PBEsol gives BaRuGa3 [I4mm] a density of states within about 0.2 eV of the Fermi level of 0.593 states/eV per atom, a shear modulus (Hill average) of 22.80 GPa, a Young's modulus (Hill average) of 59.75 GPa, an elastic constant C11 of 147.8 GPa, an elastic constant C12 of 19.87 GPa and an elastic constant C13 of 33.65 GPa. LDA gives Ti5Ru3 [P4/mmm] a density of states within about 0.2 eV of the Fermi level of 0.670 states/eV per atom. rSCAN gives PdNi2Al [P4/mmm] (-1.5% uniaxial strain along [001], other dimensions held) a density of states within about 0.2 eV of the Fermi level of 0.632 states/eV per atom, a mean Fermi velocity of 3.245 10⁵ m/s, a spin polarisation near the Fermi level of -65.12 % and a largest spin moment on one atom of 0.405 μB. r2SCAN gives TaIrRhIn [I-4m2] (on the lattice of ZrIrRhIn) a density of states within about 0.2 eV of the Fermi level of 0.738 states/eV per atom, a mean Fermi velocity of 2.455 10⁵ m/s, a Drude plasma energy (mean over directions) of 2.820 eV, a Drude plasma energy (along c) of 3.613 eV, a resistivity times mean free path, ρλ (mean over directions) of 18.98 10⁻¹⁶ Ω m² and a resistivity times mean free path, ρλ (in the basal plane) of 23.54 10⁻¹⁶ Ω m². r2SCAN gives La2GaSi2 [P4/mbm] (remark: doubtful: the k-mesh, or the interpolation on it, may be too coarse) a density of states within about 0.2 eV of the Fermi level of 0.496 states/eV per atom. PBEsol gives Y3AuAl3Ge2 [P-62m] a density of states within about 0.2 eV of the Fermi level of 0.477 states/eV per atom, a shear modulus (Hill average) of 47.75 GPa, a Young's modulus (Hill average) of 121.9 GPa, an elastic constant C11 of 130.6 GPa, an elastic constant C12 of 71.83 GPa and an elastic constant C13 of 60.38 GPa. r²SCAN+rVV10 gives MoRu2Ni [P4/mmm] a density of states within about 0.2 eV of the Fermi level of 0.597 states/eV per atom and a mean Fermi velocity of 4.984 10⁵ m/s. r²SCAN+SOC gives Ga5N4Sb [Imm2] a density of states within about 0.2 eV of the Fermi level of 0.101 states/eV per atom. r2SCAN predicts that SrAu2Sn2 [P21/m] has a density of states within about 0.2 eV of the Fermi level of 0.408 states/eV per atom. rSCAN gives Ta2W3IrAl2 [P4mm] a density of states within about 0.2 eV of the Fermi level of 0.581 states/eV per atom. HSE06 predicts that HfTa3CN3 [Pm-3m] has a density of states within about 0.2 eV of the Fermi level of 0.318 states/eV per atom. r2SCAN gives Ni2Ge [P63/mmc] (+1% biaxial strain in the (0001) plane) a density of states within about 0.2 eV of the Fermi level of 0.589 states/eV per atom, an energy relative to the unstrained cell of 3.058 meV/atom and a mean in-plane stress, positive in tension of 4.246 GPa. MS1 predicts that LaCoSi2 [Cmcm] has a density of states within about 0.2 eV of the Fermi level of 0.466 states/eV per atom, a spin polarisation near the Fermi level of 24.16 % and a largest spin moment on one atom of 0.667 μB. r²SCAN+D3(BJ) gives HfZrSe3Te [P3m1] (-0.75% uniaxial strain along [1-100]) a density of states within about 0.2 eV of the Fermi level of 0.154 states/eV per atom, an energy relative to the unstrained cell of 0.493 meV/atom and a uniaxial stress, positive in tension of -0.767 GPa. TASK predicts that V (vanadium) [Im-3m] (+1.5% uniaxial strain along [111]) (remark: doubtful: the average over energy may be far from the value at the Fermi level itself, and can even change the other way) has a density of states within about 0.2 eV of the Fermi level of 1.612 states/eV per atom. r2SCAN gives beta-molybdenum digermanide [I4/mmm] (-1.6% uniaxial strain along [001]) a density of states within about 0.2 eV of the Fermi level of 0.122 states/eV per atom, an energy relative to the unstrained cell of 4.285 meV/atom and a uniaxial stress, positive in tension of -6.023 GPa. SCAN predicts that Sr2Pt2In [Immm] has a density of states within about 0.2 eV of the Fermi level of 0.492 states/eV per atom. HSE06 gives HfZrMo2Si2 [Cm] (on the lattice of HfZrTa2Si2) a density of states within about 0.2 eV of the Fermi level of 0.405 states/eV per atom. optB88-vdW predicts that SnSi2CGe2 [Imm2] has a density of states within about 0.2 eV of the Fermi level of 0.216 states/eV per atom. r²SCAN+SOC predicts that ReIr5 [Cmmm] has a density of states within about 0.2 eV of the Fermi level of 0.747 states/eV per atom. SOGGA predicts that Zr2TaN3 [Immm] has a density of states within about 0.2 eV of the Fermi level of 0.341 states/eV per atom. WC gives CaLiIn5 [P4/mmm] (on the lattice of CaZnIn5) a density of states within about 0.2 eV of the Fermi level of 0.486 states/eV per atom. optPBE-vdW gives TiPdNiAu [I-4m2] a density of states within about 0.2 eV of the Fermi level of 0.424 states/eV per atom, a mean Fermi velocity of 4.214 10⁵ m/s, a Drude plasma energy (mean over directions) of 4.008 eV, a Drude plasma energy (in the basal plane) of 3.909 eV, a Drude plasma energy (along c) of 4.199 eV and a resistivity times mean free path, ρλ (mean over directions) of 14.81 10⁻¹⁶ Ω m². r²SCAN+rVV10 gives VWN [P31m] a density of states within about 0.2 eV of the Fermi level of 0.679 states/eV per atom.